Relaxed structures from a DFT study of Cd on Si's site at the perfect screw dislocation in Si (Fd-3m)

They can include metastable forms and reference structures, such as a clean host or a free molecule. Learned potentials proposed many of the starting structures, and made any amorphous part.

The defect in the dipole's cell (CdSi575, charge +1, net moment 1 μB), relaxed in r2SCAN:
576
Lattice="20.3435 -18.8596 1.9249 19.8426 18.8596 -1.9245 0 0 15.3992" pbc="T T T"
Si 28.893 9.816 -0.946
Si 13.286 8.96 -0.696
Si 26.657 9.08 -0.724
Si 13.28 6.605 -0.63
Si 15.505 9.766 -0.553
Si 24.411 13.01 -0.568
Si 17.765 5.875 -0.463
Si 24.439 5.931 -0.527
Si 19.975 9.039 -0.49
Si 22.196 9.845 -0.53
Si 15.505 12.124 -0.516
Si 22.188 12.203 -0.477
Si 19.983 6.682 -0.449
Si 17.721 12.931 -0.438
Si 17.793 3.521 -0.324
Si 17.694 15.286 -0.299
Si 19.906 16.106 -0.282
Si 15.735 0.363 -0.034
Si 39.043 0.38 0.029
Si 19.846 18.457 -0.031
Si 5.594 0.439 0.083
Si 28.793 0.519 0.315
Si 13.505 -2.811 0.356
Si 26.762 -2.692 0.407
Si 5.485 2.784 0.357
Si 34.522 3.467 0.405
Si 32.304 2.643 0.534
Si 11.319 -3.701 0.644
Si 7.717 3.506 0.604
Si 11.308 -6.02 0.721
Si 7.71 5.881 0.695
Si 29.12 -6.718 0.794
Si 30.019 6.669 0.86
Si 30.024 9.029 0.931
Si 9.925 6.649 1.041
Si 9.925 9.013 0.955
Si 9.056 -6.685 1.05
Si 31.36 -6.028 1.136
Si 31.283 -3.716 1.151
Si 27.767 6.007 1.181
Si 12.161 9.753 1.189
Si 25.547 9.852 1.248
Si 12.204 2.677 1.344
Si 27.754 3.686 1.256
Si 14.411 5.842 1.341
Si 25.544 12.216 1.308
Si 6.761 -2.665 1.382
Si 16.634 6.643 1.437
Si 23.326 6.71 1.41
Si 16.628 8.999 1.39
Si 23.319 9.067 1.378
Si 18.848 9.805 1.435
Si 14.386 12.906 1.399
Si 4.542 -3.487 1.507
Si 25.567 2.801 1.53
Si 14.425 3.484 1.487
Si 21.107 5.904 1.483
Si 18.839 12.161 1.481
Si 21.056 12.968 1.471
Si 33.476 -2.828 1.591
Si 10.284 -0.55 1.601
Si 18.919 2.736 1.634
Si 21.13 3.548 1.614
Si 21.025 15.322 1.613
Si 25.499 0.444 1.838
Si 33.413 -0.474 1.865
Si 16.783 -0.431 1.948
Si 23.338 -0.379 1.905
Si 35.659 0.342 1.945
Si 2.195 0.418 1.913
Si 12.403 0.353 1.878
Si 18.99 0.385 1.898
Si 6.674 -0.34 2.03
Si 19.152 -16.126 2.192
Si 21.365 -15.31 2.207
Si 21.284 -3.539 2.193
Si 16.834 -2.784 2.178
Si 23.499 -2.722 2.227
Si 21.345 -12.955 2.333
Si 19.09 -6.7 2.33
Si 21.31 -5.893 2.334
Si 14.621 -3.588 2.286
Si 27.91 -3.506 2.338
Si 35.645 2.694 2.283
Si 4.363 3.578 2.283
Si 16.882 -12.221 2.378
Si 23.565 -12.153 2.403
Si 16.876 -9.862 2.425
Si 23.562 -9.796 2.428
Si 19.099 -9.057 2.377
Si 14.633 -5.943 2.418
Si 14.659 -13.027 2.475
Si 25.779 -6.639 2.476
Si 10.153 -2.773 2.511
Si 12.416 -9.089 2.628
Si 25.783 -8.992 2.558
Si 12.418 -6.741 2.633
Si 28.015 -5.852 2.638
Si 31.159 3.477 2.581
Si 8.813 2.866 2.65
Si 31.157 5.846 2.712
Si 8.708 0.561 2.929
Si 28.811 0.567 2.873
Si 28.895 9.829 2.909
Si 7.935 -5.867 3.041
Si 11.059 5.848 3.033
Si 32.516 -6.754 3.105
Si 28.908 2.882 3.102
Si 7.945 -3.498 3.158
Cd 30.208 -2.685 3.242
Si 11.06 3.481 3.177
Si 13.284 6.631 3.225
Si 26.666 6.717 3.167
Si 13.281 8.993 3.161
Si 26.664 9.075 3.152
Si 24.442 5.934 3.332
Si 15.506 9.778 3.299
Si 22.193 9.839 3.318
Si 15.503 12.135 3.337
Si 24.408 13 3.271
Si 17.759 5.868 3.385
Si 19.979 6.677 3.397
Si 19.972 9.033 3.357
Si 22.186 12.196 3.369
Si 17.719 12.94 3.415
Si 34.701 -3.598 3.467
Si 3.391 -2.717 3.488
Si 15.566 2.697 3.468
Si 17.782 3.511 3.521
Si 24.46 3.58 3.456
Si 36.917 -2.783 3.561
Si 22.251 2.768 3.559
Si 17.69 15.297 3.553
Si 19.901 16.109 3.571
Si 26.767 -0.331 3.705
Si 3.239 -0.377 3.827
Si 20.107 -0.401 3.849
Si 36.867 -0.43 3.807
Si 15.606 0.355 3.823
Si 22.298 0.417 3.823
Si 39.076 0.386 3.847
Si 19.829 18.459 3.841
Si 13.38 -0.459 3.925
Si 5.405 0.437 3.9
Si 32.472 0.363 3.932
Si 22.496 -16.092 4.104
Si 18.023 -15.352 4.149
Si 17.957 -3.569 4.116
Si 20.169 -2.753 4.089
Si 17.977 -5.923 4.249
Si 24.687 -3.486 4.196
Si 13.49 -2.804 4.205
Si 5.473 2.796 4.208
Si 18.005 -12.992 4.282
Si 24.693 -12.927 4.329
Si 20.227 -12.182 4.267
Si 20.223 -9.823 4.303
Si 22.447 -9.017 4.339
Si 15.758 -6.725 4.33
Si 22.446 -6.657 4.28
Si 26.942 -2.661 4.273
Si 34.528 3.498 4.27
Si 13.542 -12.241 4.445
Si 15.76 -9.082 4.366
Si 24.675 -5.846 4.368
Si 30.333 -0.384 4.403
Si 32.309 2.699 4.428
Si 26.916 -12.14 4.496
Si 13.541 -9.887 4.507
Si 26.92 -9.781 4.502
Si 11.257 -3.526 4.458
Si 7.658 3.688 4.488
Si 29.156 -6.636 4.649
Si 11.266 -5.9 4.557
Si 7.672 6.008 4.558
Si 29.149 -9.01 4.738
Si 30.024 6.652 4.702
Si 9.931 9.041 4.798
Si 30.022 9.016 4.774
Si 9.051 -6.667 4.908
Si 9.923 6.678 4.879
Si 31.408 -5.946 4.986
Si 27.807 5.888 5.046
Si 12.159 9.792 5.05
Si 25.532 9.874 5.095
Si 31.582 -3.62 5.207
Si 6.77 -2.696 5.201
Si 12.214 2.647 5.22
Si 27.817 3.514 5.151
Si 14.411 5.829 5.186
Si 16.629 8.998 5.237
Si 23.314 9.068 5.229
Si 25.53 12.227 5.161
Si 4.548 -3.503 5.343
Si 14.433 3.466 5.34
Si 21.1 5.907 5.331
Si 16.633 6.639 5.287
Si 23.317 6.711 5.26
Si 18.85 9.804 5.283
Si 18.844 12.162 5.328
Si 14.389 12.919 5.257
Si 21.063 12.972 5.319
Si 8.688 0.532 5.45
Si 25.587 2.787 5.381
Si 33.717 -2.779 5.459
Si 18.91 2.737 5.478
Si 21.122 3.552 5.459
Si 21.036 15.328 5.459
Si 6.57 -0.372 5.733
Si 16.781 -0.435 5.749
Si 23.473 -0.372 5.75
Si 33.683 -0.417 5.75
Si 18.97 0.385 5.721
Si 25.697 0.443 5.658
Si 2.194 0.415 5.811
Si 35.846 0.384 5.798
Si 12.299 0.322 5.872
Si 19.166 -16.123 6.034
Si 21.313 -3.529 6.036
Si 16.827 -2.785 6.016
Si 21.378 -15.313 6.05
Si 14.616 -3.594 6.129
Si 23.538 -2.715 6.075
Si 35.689 2.722 6.127
Si 4.359 3.574 6.138
Si 21.357 -12.956 6.179
Si 16.889 -12.207 6.231
Si 19.105 -9.047 6.228
Si 19.099 -6.691 6.181
Si 21.322 -5.884 6.184
Si 14.667 -13.004 6.336
Si 23.576 -12.152 6.251
Si 16.883 -9.85 6.276
Si 23.572 -9.795 6.278
Si 25.798 -6.645 6.334
Si 14.633 -5.948 6.258
Si 25.799 -9.009 6.405
Si 12.409 -6.731 6.434
Si 28.056 -3.491 6.356
Si 8.821 2.756 6.355
Si 12.41 -9.088 6.45
Si 28.024 -5.855 6.518
Si 10.16 -2.883 6.504
Si 31.13 3.488 6.466
Si 31.14 5.857 6.572
Si 10.264 -0.577 6.778
Si 30.381 -0.53 6.822
Si 28.892 9.816 6.752
Si 7.917 -5.862 6.899
Si 11.042 5.849 6.87
Si 32.503 -6.702 6.981
Si 7.912 -3.497 7.036
Si 30.29 -2.853 6.962
Si 11.029 3.479 6.995
Si 26.655 6.729 6.969
Si 13.284 8.97 6.994
Si 26.657 9.077 6.974
Si 28.92 2.766 7.103
Si 13.278 6.611 7.062
Si 15.504 9.77 7.147
Si 24.41 13.009 7.133
Si 17.765 5.876 7.236
Si 24.441 5.928 7.172
Si 19.983 6.683 7.25
Si 19.974 9.04 7.21
Si 22.195 9.846 7.17
Si 15.505 12.128 7.186
Si 22.187 12.204 7.224
Si 3.411 -2.72 7.33
Si 15.583 2.702 7.324
Si 24.455 3.572 7.298
Si 17.723 12.933 7.264
Si 34.775 -3.59 7.373
Si 36.963 -2.774 7.45
Si 22.243 2.766 7.397
Si 17.793 3.521 7.374
Si 17.724 15.288 7.42
Si 19.926 16.106 7.428
Si 22.29 0.412 7.623
Si 32.431 0.351 7.64
Si 13.569 -0.453 7.741
Si 3.369 -0.377 7.685
Si 20.084 -0.403 7.672
Si 26.674 -0.365 7.706
Si 36.885 -0.424 7.71
Si 15.735 0.361 7.662
Si 39.071 0.393 7.725
Si 19.854 18.458 7.671
Si 5.594 0.439 7.781
Si 20.167 -2.753 7.925
Si 22.489 -16.091 7.964
Si 18.053 -15.327 7.995
Si 17.952 -3.563 7.957
Si 18.022 -12.975 8.129
Si 20.239 -12.173 8.112
Si 22.444 -6.661 8.131
Si 17.97 -5.919 8.096
Si 24.661 -3.502 8.062
Si 13.502 -2.812 8.053
Si 28.769 0.564 8.071
Si 5.485 2.784 8.055
Si 34.538 3.487 8.109
Si 24.691 -12.929 8.188
Si 20.229 -9.819 8.15
Si 15.756 -9.079 8.216
Si 22.45 -9.017 8.186
Si 15.75 -6.721 8.18
Si 24.667 -5.859 8.217
Si 26.885 -2.694 8.186
Si 32.321 2.673 8.248
Si 13.53 -12.225 8.3
Si 11.317 -3.701 8.341
Si 7.717 3.506 8.302
Si 26.906 -12.129 8.394
Si 13.527 -9.861 8.355
Si 26.911 -9.777 8.38
Si 11.307 -6.02 8.419
Si 7.71 5.88 8.392
Si 29.151 -6.668 8.512
Si 29.147 -9.032 8.598
Si 30.017 6.675 8.561
Si 30.024 9.033 8.63
Si 9.055 -6.685 8.748
Si 9.925 6.647 8.736
Si 9.926 9.01 8.65
Si 31.364 -5.899 8.873
Si 27.764 6.014 8.884
Si 12.162 9.75 8.879
Si 25.547 9.851 8.947
Si 31.364 -3.526 8.996
Si 12.203 2.676 9.039
Si 27.753 3.696 8.966
Si 14.411 5.838 9.031
Si 25.545 12.215 9.007
Si 6.757 -2.666 9.082
Si 16.632 6.642 9.135
Si 23.326 6.709 9.107
Si 16.626 9 9.089
Si 23.319 9.066 9.077
Si 18.846 9.805 9.135
Si 14.378 12.908 9.099
Si 4.538 -3.488 9.208
Si 25.569 2.797 9.231
Si 14.425 3.48 9.181
Si 21.107 5.903 9.181
Si 18.836 12.161 9.184
Si 21.054 12.968 9.174
Si 33.592 -2.797 9.264
Si 10.282 -0.551 9.3
Si 18.918 2.735 9.331
Si 21.129 3.547 9.31
Si 21.026 15.32 9.328
Si 25.497 0.437 9.535
Si 33.499 -0.453 9.568
Si 16.782 -0.431 9.645
Si 23.333 -0.379 9.606
Si 2.199 0.417 9.614
Si 12.402 0.352 9.576
Si 18.988 0.385 9.593
Si 35.716 0.366 9.642
Si 6.67 -0.342 9.729
Si 19.165 -16.115 9.891
Si 21.375 -15.302 9.905
Si 21.282 -3.54 9.885
Si 16.832 -2.784 9.87
Si 23.492 -2.722 9.919
Si 21.352 -12.948 10.032
Si 19.091 -6.698 10.028
Si 21.309 -5.893 10.03
Si 14.62 -3.588 9.981
Si 35.664 2.71 9.984
Si 4.362 3.572 9.983
Si 16.889 -12.213 10.078
Si 23.569 -12.147 10.101
Si 16.88 -9.856 10.124
Si 23.568 -9.79 10.128
Si 19.101 -9.054 10.075
Si 14.633 -5.942 10.116
Si 14.667 -13.013 10.177
Si 25.791 -6.629 10.188
Si 28.044 -3.493 10.238
Si 10.153 -2.774 10.21
Si 12.416 -9.088 10.328
Si 25.787 -8.984 10.26
Si 12.418 -6.739 10.331
Si 8.81 2.863 10.348
Si 31.156 3.492 10.285
Si 28.027 -5.862 10.371
Si 31.155 5.855 10.413
Si 8.706 0.558 10.629
Si 28.787 0.581 10.559
Si 28.895 9.831 10.609
Si 7.935 -5.867 10.74
Si 11.058 5.84 10.729
Si 32.511 -6.76 10.791
Si 28.906 2.886 10.813
Si 13.284 8.971 10.844
Si 7.944 -3.498 10.857
Si 30.242 -2.766 10.92
Si 11.059 3.475 10.874
Si 13.286 6.615 10.917
Si 26.663 6.721 10.869
Si 26.664 9.078 10.853
Si 24.44 5.936 11.03
Si 15.502 9.774 10.999
Si 22.193 9.837 11.017
Si 15.493 12.132 11.037
Si 24.408 12.999 10.971
Si 17.758 5.867 11.083
Si 19.978 6.675 11.095
Si 19.972 9.032 11.057
Si 22.187 12.194 11.07
Si 17.71 12.938 11.118
Si 34.714 -3.596 11.177
Si 3.392 -2.72 11.196
Si 15.565 2.697 11.166
Si 17.781 3.51 11.219
Si 24.456 3.582 11.152
Si 36.924 -2.786 11.273
Si 22.246 2.77 11.257
Si 17.669 15.293 11.27
Si 19.887 16.106 11.285
Si 26.752 -0.333 11.416
Si 3.236 -0.38 11.531
Si 20.099 -0.401 11.547
Si 36.881 -0.432 11.513
Si 15.605 0.354 11.521
Si 22.288 0.42 11.519
Si 13.38 -0.459 11.624
Si 5.402 0.432 11.603
Si 32.495 0.358 11.597
Si 39.085 0.385 11.552
Si 19.822 18.455 11.551
Si 22.496 -16.094 11.805
Si 18.037 -15.341 11.85
Si 17.945 -3.569 11.809
Si 20.151 -2.753 11.775
Si 17.973 -5.924 11.946
Si 24.624 -3.492 11.904
Si 13.492 -2.803 11.903
Si 30.374 -0.551 11.857
Si 5.47 2.79 11.909
Si 18.011 -12.985 11.982
Si 24.687 -12.935 12.028
Si 20.23 -12.179 11.966
Si 20.221 -9.823 12.002
Si 22.443 -9.02 12.038
Si 15.755 -6.725 12.028
Si 22.434 -6.662 11.98
Si 26.84 -2.669 12.005
Si 34.522 3.49 11.968
Si 13.543 -12.237 12.146
Si 15.76 -9.081 12.065
Si 24.655 -5.854 12.067
Si 32.3 2.684 12.116
Si 26.909 -12.156 12.195
Si 13.541 -9.884 12.207
Si 26.908 -9.802 12.201
Si 11.259 -3.526 12.157
Si 7.655 3.677 12.189
Si 11.267 -5.9 12.256
Si 7.666 5.994 12.258
Si 29.137 -9.055 12.444
Si 29.141 -6.697 12.358
Si 30.021 6.656 12.403
Si 9.926 9.006 12.499
Si 30.022 9.019 12.474
Si 9.051 -6.666 12.607
Si 9.919 6.651 12.582
Si 31.392 -6.036 12.696
Si 27.805 5.893 12.75
Si 12.162 9.73 12.743
Si 31.406 -3.718 12.763
Si 25.532 9.875 12.796
Si 6.773 -2.698 12.903
Si 12.213 2.646 12.92
Si 27.812 3.519 12.853
Si 14.411 5.827 12.887
Si 16.628 8.995 12.937
Si 23.314 9.068 12.928
Si 25.531 12.228 12.861
Si 4.552 -3.504 13.047
Si 14.434 3.465 13.04
Si 21.098 5.907 13.031
Si 16.633 6.636 12.986
Si 23.316 6.711 12.959
Si 18.85 9.802 12.982
Si 18.843 12.16 13.028
Si 14.368 12.901 12.963
Si 21.062 12.97 13.018
Si 33.58 -2.817 13.101
Si 25.578 2.797 13.08
Si 8.688 0.529 13.15
Si 18.908 2.737 13.178
Si 21.119 3.553 13.159
Si 21.035 15.327 13.161
Si 33.657 -0.459 13.427
Si 6.57 -0.374 13.435
Si 16.778 -0.434 13.449
Si 23.454 -0.368 13.449
Si 18.967 0.385 13.421
Si 25.677 0.455 13.356
Si 2.188 0.41 13.516
Si 35.822 0.358 13.492
Si 12.3 0.321 13.572
Si 19.167 -16.125 13.736
Si 21.262 -3.534 13.731
Si 16.826 -2.784 13.716
Si 21.378 -15.316 13.752
Si 14.616 -3.593 13.83
Si 23.466 -2.715 13.758
Si 35.674 2.7 13.824
Si 4.354 3.566 13.839
Si 21.353 -12.961 13.88
Si 16.885 -12.212 13.931
Si 19.099 -9.052 13.928
Si 19.089 -6.696 13.881
Si 21.307 -5.889 13.881
Si 14.663 -13.013 14.036
Si 23.571 -12.161 13.951
Si 16.878 -9.854 13.977
Si 23.561 -9.806 13.976
Si 25.774 -6.667 14.027
Si 14.633 -5.947 13.958
Si 27.977 -3.518 14.029
Si 25.787 -9.028 14.103
Si 12.409 -6.73 14.134
Si 8.821 2.752 14.057
Si 12.41 -9.087 14.151
Si 27.997 -5.884 14.207
Si 10.164 -2.884 14.204
Si 31.124 3.481 14.156
Si 31.137 5.852 14.269
Si 30.356 -0.6 14.382
Si 10.266 -0.578 14.479
Si 7.919 -5.862 14.6
Si 30.219 -2.916 14.585
Si 11.042 5.842 14.576
Si 32.513 -6.79 14.654
Si 7.917 -3.497 14.737
Si 11.029 3.474 14.698
Si 26.654 6.732 14.67
Si 28.92 2.747 14.796
Si 34.648 -3.605 15.046
Si 3.411 -2.72 15.031
Si 15.583 2.704 15.027
Si 24.451 3.577 15
Si 36.877 -2.789 15.147
Si 22.24 2.769 15.099
Si 32.381 0.312 15.295
Si 22.284 0.416 15.327
Si 13.57 -0.453 15.443
Si 3.369 -0.377 15.387
Si 20.08 -0.402 15.375
Si 36.847 -0.439 15.415
Si 26.658 -0.35 15.396
Si 20.156 -2.752 15.634
Si 22.484 -16.096 15.667
Si 18.04 -15.341 15.694
Si 17.944 -3.564 15.663
Si 24.571 -3.522 15.723
Si 18.013 -12.987 15.829
Si 20.231 -12.183 15.812
Si 22.425 -6.673 15.828
Si 17.967 -5.92 15.798
Si 24.684 -12.94 15.889
Si 20.22 -9.828 15.85
Si 15.754 -9.081 15.917
Si 22.44 -9.027 15.886
Si 15.747 -6.724 15.881
Si 24.645 -5.874 15.907
Si 13.527 -12.23 15.998
Si 26.899 -12.146 16.094
Si 13.526 -9.865 16.055
Si 26.896 -9.801 16.077
Si 29.131 -9.071 16.295
